Computed values

formula	space group	system	method	electron affinity [eV]
Al1 Mg1 O4 Sc1	R3m	(11-20) surface plane, 4.9 Å thin film	revPBE	1.57